Calculated properties

crystal  space group  case  theory  remark  result
elemental ruthenium (Ru)  Fm-3m, No. 225  under uniaxial strain perpendicular to (100), in-plane lattice parameters fixed  PBEsol  -  true stress at 1.2% elongation 5.93 GPa; true stress at 3% elongation 14.1 GPa; true stress at 6% elongation 26.1 GPa
monoclinic ZrO2  P21/c  Ga on Zr's site next to Ta on Zr's site, charge -1, spin 1/2, about C1 symmetry, nucleus: Zr with 7 O at 2.06 to 2.33 Å, 3.27 Å from the atom with the most spin  HSE06  hardly checked against measurements for such a metal; the isotropic part is numerically unsure by about 3 MHz; the isotropic part lacks core polarization  isotropic hyperfine parameter a for zirconium-91 12.3 MHz
gaseous WF5(NiPr2)  -  name: (diisopropylamido)pentafluorotungsten  binary-encounter-Bethe (BEB) theory on Hartree-Fock orbitals with an ωB97M-V threshold  not checked against measurements  Maxwellian electron-impact ionization rate coefficient at T_e = 2 eV 1.8e-16 m³/s; Maxwellian electron-impact ionization rate coefficient at T_e = 3 eV 1.9e-15 m³/s; Maxwellian electron-impact ionization rate coefficient at T_e = 5 eV 1.7e-14 m³/s; Maxwellian electron-impact ionization rate coefficient at T_e = 10 eV 1.2e-13 m³/s
m-hafnium(IV) oxide  -  nearest-neighbor F_{O}–Nb_{Hf} pair, charge +1, spin 1/2, on the O site with 3 Hf at a mean 2.08 Å, about C1 symmetry, nucleus: Nb with 6 O at 1.99 to 2.21 Å and 1 F at 2.22 Å, part of the defect and with the most spin  HSE06  not checked against measurements  nuclear quadrupole coupling constant for niobium-93 98.2 MHz; EFG asymmetry parameter η 0.89
polar orthorhombic (Pca21) HfO2 with S on 3.12% of the anion sites  -  stress-free Hf32O62S2 supercell, uniform ferroelectric switching through the tetragonal phase  PBEsol  not checked against measurements; the tetragonal structure is distorted  ferroelectric switching barrier 98.2 meV per formula unit; energy of the switched state referenced to the as-built state, dopants staying on the same sites 0.0 meV per formula unit; c-axis spontaneous polarization, half the polarization change on switching 59.5 μC/cm2
the reaction MoF5* + Al* → MoF4* + AlF* on Mo(110) precovered with 14.3 Al per nm²  -  1.12 nm² cell  r2SCAN+rVV10//rev-vdW-DF2  the same calculation in rev-vdW-DF2 missed its lab check on clean surfaces' barriers; the clean surface's value is doubtful  change in transition-state energy from the clean surface, with both energies relative to the gas 0.90 eV
reaction SiHF3 + S(O)2(OH)(OOH) → H2SO4 + SiF3(OH) in aqueous solution  -  1 M undissociated species in pure water, implicit solvent only  r2SCAN-D4/SMD//B3LYP-D4  checked against only a few measurements  Gibbs free energy of reaction at 25 °C -456.9 kJ mol⁻¹
hydroxylated bixbyite Y2O3 (111) surface, bridging OH density 3.1 nm⁻², following replacement of 3.1 OH nm⁻² by Br  -  removal of one surface atom as YBr3(g), 1.94 nm² surface cell  rev-vdW-DF2//r2SCAN+rVV10  not checked against measurements; an upper bound  E_removal (easiest site found, any ligands from the surface) 7.72 eV
adsorbed Ta monomer on Rh(111) stretched biaxially by 1.5%  -  -  PBEsol  not checked against measurements  hopping diffusion barrier E_hop along the lowest-barrier direction 0.417 eV
gas-phase protolysis Si(CH3)(N(CH3)2)(NH2)2 + NH3 → Si(N(CH3)2)(NH2)3 + CH4  -  -  transition-state theory with Eckart tunneling on PBE0-D3(BJ)//ωB97X-D3(BJ)  the same calculation in ωB97M-V missed its lab check on rates  log10 rate constant (cm3 molecule-1 s-1, 100 °C, high-P limit) -38.6; log10 rate constant (cm3 molecule-1 s-1, 200 °C, high-P limit) -33.5; log10 rate constant (cm3 molecule-1 s-1, 300 °C, high-P limit) -30.1; log10 rate constant (cm3 molecule-1 s-1, 400 °C, high-P limit) -27.7
wz-GaN:Sr,Ge with 4.17% Sr and 4.17% Ge as percentages of all cation sites  -  stress-free, single Ga44Sr2Ge2N48 special quasirandom structure, lowest-barrier path found without constraints for polarization reversal in 48 formula units  r2SCAN+rVV10  -  transition-state volume per cation 23.73 Å3; axial ratio c/a at the transition state 1.639; theoretical band gap (at the transition state) 1.6 eV
bare anatase TiO2(101)  -  reaction AlMe3 → AlMe2* + Me* (dissociative adsorption), 1.16 nm² cell  rev-vdW-DF2//r2SCAN+rVV10  not checked against measurements  pre-reaction adsorption energy (negative = energetically favorable) -1.42 eV; ΔE from reactants at infinite separation to product -1.57 eV; reaction energy from the separated reactants to the product, at the best site found -1.64 eV
an O vacancy in amorphous In-Hf oxide (In:Hf = 5:1)  -  mean over sites  HSE06 (relaxed in HSE06)  a learned potential made the glass; not checked against measurements  lowest one-hop vacancy diffusion barrier, q = +2 0.51 eV
gaseous SiFClI2  -  name: chlorofluorodiiodosilane  binary-encounter-Bethe (BEB) theory on G0W0 levels//ωB97X-D3(BJ)  not checked against measurements  peak position of the electron-impact ionization cross section 64 eV
HfO2/SiO2 on Si(110)  -  Hf atom (bonded to 5 O at 2.02 to 2.11 Å; 3.3 Å from the defect's centre; 3.5 Å into the amorphous HfO2 from the SiO2/HfO2 interface nearest the channel's lower face) at interstitial H (charge +1; 5.2 Å into the amorphous HfO2 from the SiO2/HfO2 interface nearest the channel's lower face) in a stack  HSE06 ΔSCF  atoms' shifts narrowly missed their lab check; one small model of the interface; includes a wider rearrangement of the stack; without the defect, a final state kept from drawing electrons into an empty level; a final state kept from drawing electrons into an empty level; the frozen core made Hf's shifts 21% too large in test molecules  Hf 4f binding energy shift with respect to the same atom without the defect 0.78 eV
a-In–Ga–Zn–O with cation ratio In:Ga:Zn = 2:3:1  -  Ga atom (bonded to 5 O; to 4 O without the defect; 2.77 Å from the defect) at an O vacancy holding two H (charge +2; as one H on metal and a hydroxyl; the missing O was bonded to 1 In and 2 Ga; nearest metals Ga at 1.9 Å, In at 1.9 Å, Ga at 3.1 Å, Ga at 3.2 Å and Ga at 3.6 Å)  LAK on r2SCAN geometries  such values missed their lab check; a learned potential made the glass; includes a lasting rearrangement of the glass  ⁷¹Ga quadrupolar coupling constant C_Q -8.3 MHz